{"formula": "hexagonal thorium nickel iodide Th2Ni2I", "sg": "P-6m2", "xc": "r²SCAN+rVV10", "share of the equilibrium shape on its main form of face [%]": 42, "elongation of the equilibrium shape": 1}